## Mo((CH3)3CN)2(C2H4)Cl adsorbed on Mo(110)
rev-vdW-DF2 results
remark: some starts fell apart, so it may be short-lived
adsorbate Mo–H bond length: 2.11 Å
longest intra-adsorbate C-C bond length: 1.54 Å
adsorbate C–H bond length: 1.14 Å
longest Mo-N bond length in the adsorbate: 1.97 Å
adsorbate C–N bond length: 1.47 Å
adsorbate Mo–Cl bond length: 2.50 Å